DFT results

Crystal; Method; Remark; Distance to the nearest Ru atom (at its lowest site) [Å]; Height above the clean surface's outermost atom (at its lowest site) [Å]; Bader charge (at its lowest site) [e]; Magnitude of its Hirshfeld spin moment (at its lowest site) [μB]
a single W adatom on Ru(0001) with Ag in a quarter of its top layer; DFT-PBEsol; the added element's arrangement is assumed; 2.33; 1.28; 0.49; 0.00